Relaxed structures from a DFT study of the gas-phase protolysis ScCp2Cl + N2H4 → Sc(NH2NH)Cp2 + HCl

They can include metastable forms and fragments. Learned potentials proposed many of the starting structures.

A free molecule (10 C, 13 H, 2 N and 1 Sc atoms, singlet), relaxed in ωB97X-D3(BJ):
26
pbc="F F F"
Sc -0.223 -0.022 -0.072
C 0.082 0.057 2.395
H 0.416 0.983 2.866
C -1.268 -0.325 2.161
H -2.153 0.263 2.406
C -1.266 -1.589 1.536
H -2.147 -2.129 1.191
C 0.085 -1.994 1.373
H 0.427 -2.927 0.922
C 0.914 -0.985 1.926
H 2.003 -0.996 1.957
C 1.199 1.567 -1.35
H 1.056 2.642 -1.222
C 2.067 0.749 -0.581
H 2.699 1.081 0.243
C 1.968 -0.575 -1.075
H 2.503 -1.444 -0.693
C 1.031 -0.578 -2.138
H 0.721 -1.448 -2.72
C 0.564 0.748 -2.314
H -0.167 1.072 -3.054
N -2.114 0.165 -0.895
H -2.388 0.283 -1.862
N -1.816 1.458 -0.33
H -1.677 2.195 -1.012
H -2.518 1.747 0.341
